{"compound": "bare rutile SnO2(110)", "system": "ordered monolayer of the phosphonic acid C12H11O3P (R-PO(OH)2 → RPO3H* + H*, R = biphenyl-4-yl, H* on a surface anion), 1-molecule cell, 2.33 molecules/nm²", "method": "rev-vdW-DF2", "remark": "this kind of calculation missed its lab check; sensitive to the slab's thickness; such changes were mostly too negative; protons moved, so the layer isn't quite the equation's product; may be far off, as the layer closes the slab's gap", "change in work function on coating (the step in the vacuum level, with no band bending) [eV]": -0.97}
{"compound": "alpha-phase Al2O3 with a clean exposed (1-102) plane", "system": "ordered monolayer of the alcohol C10H5F17O (R-OH → RO* + H*, R = 1H,1H,2H,2H-perfluorodecyl, H* on a surface anion), 1-molecule cell, 2.05 molecules/nm²", "method": "BEEF-vdW on rev-vdW-DF2 geometries", "remark": "this kind of calculation missed its lab check; such changes were mostly too negative", "change in work function on coating (the step in the vacuum level, with no band bending) [eV]": -0.82}
{"compound": "pristine Rh(111)", "system": "ordered monolayer of the amine C18H39N (R-NH2 → RNH2*, R = octadecyl), 1-molecule cell, 4.02 molecules/nm²", "method": "rev-vdW-DF2", "remark": "this kind of calculation missed its lab check; such changes were mostly too negative", "change in work function on coating [eV]": -2.88}
{"compound": "pristine Cu(100)", "system": "ordered monolayer of the alcohol C8H18O (R-OH → RO* + ½ H2, R = octyl), 2-molecule cell, 5.26 molecules/nm²", "method": "BEEF-vdW on rev-vdW-DF2 geometries", "remark": "this kind of calculation missed its lab check; such changes were mostly too negative", "change in work function on coating [eV]": -1.14}